{"formula": "CuBaSF", "sg": "P4/nmm, tetragonal", "xc": "the study of doping limits (r2SCAN, against HSE06's band edges)", "n-type doping limit below the CBM [eV]": 1.86}
{"formula": "SrZnO2", "sg": "Pnma", "xc": "the study of doping limits (r2SCAN, against HSE06's band edges)", "n-type doping limit below the CBM [eV]": 0.13}
{"formula": "Sn3Zn2CdN6", "sg": "Pna2_1, orthorhombic", "xc": "the study of doping limits (r2SCAN+rVV10, against HSE06's band edges)", "n-type doping limit below the CBM [eV]": -1.48, "EF − EV at the p-type doping limit [eV]": 1.45}
{"formula": "ordered Mg0.7Cd0.3O", "sg": "P4/mmm, tetragonal", "xc": "the study of doping limits (r2SCAN, against HSE06's band edges)", "n-type doping limit below the CBM [eV]": -0.43}
{"formula": "Ag3Na3As2", "sg": "R-3m, rhombohedral", "xc": "the study of doping limits (r2SCAN, against HSE06's band edges)", "n-type doping limit below the CBM [eV]": -0.16, "EF − EV at the p-type doping limit [eV]": -0.33}
{"formula": "Sr3SbAs", "sg": "Pnma, orthorhombic", "xc": "the study of doping limits (r2SCAN+rVV10, against HSE06's band edges)", "n-type doping limit below the CBM [eV]": -0.74}
{"formula": "Ba2TiO4", "sg": "P21/c", "xc": "the study of doping limits (r2SCAN, against HSE06's band edges)", "n-type doping limit below the CBM [eV]": 0.33, "EF − EV at the p-type doping limit [eV]": 1.13}
{"formula": "Zn4O9As2", "sg": "P2_1/c, monoclinic", "xc": "the study of doping limits (r2SCAN, against HSE06's band edges)", "n-type doping limit below the CBM [eV]": 0.21}
{"formula": "GaErS3", "sg": "Ama2, orthorhombic", "xc": "the study of doping limits (r2SCAN+rVV10, against HSE06's band edges)", "n-type doping limit below the CBM [eV]": 0.15, "EF − EV at the p-type doping limit [eV]": 0.53}
{"formula": "BaTi5O11", "sg": "P21/c", "xc": "the study of doping limits (r2SCAN, against HSE06's band edges)", "n-type doping limit below the CBM [eV]": -0.02, "EF − EV at the p-type doping limit [eV]": 2.11}
{"formula": "B2AsP", "sg": "P-4m2, tetragonal", "xc": "the study of doping limits (r2SCAN, against HSE06's band edges)", "n-type doping limit below the CBM [eV]": -0.33, "EF − EV at the p-type doping limit [eV]": -1.02}
{"formula": "LiCuP2N4", "sg": "P2221", "xc": "the study of doping limits (r2SCAN, against HSE06's band edges)", "n-type doping limit below the CBM [eV]": 2.30, "EF − EV at the p-type doping limit [eV]": -1.40}
{"formula": "4H-GaN", "sg": "P6_3mc, hexagonal", "xc": "the study of doping limits (r2SCAN, against HSE06's band edges)", "n-type doping limit below the CBM [eV]": -1.36, "EF − EV at the p-type doping limit [eV]": 0.14}
{"formula": "VTa3Cs4N8", "sg": "P-4, tetragonal", "xc": "the study of doping limits (r2SCAN, against HSE06's band edges)", "n-type doping limit below the CBM [eV]": -0.31}
{"formula": "Bi2O5", "sg": "C2/c, monoclinic", "xc": "the study of doping limits (r2SCAN, against HSE06's band edges)", "n-type doping limit below the CBM [eV]": -1.70}
{"formula": "CuAg2AsS4", "sg": "I-4, tetragonal", "xc": "the study of doping limits (r2SCAN, against HSE06's band edges)", "n-type doping limit below the CBM [eV]": 0.52, "EF − EV at the p-type doping limit [eV]": -0.14}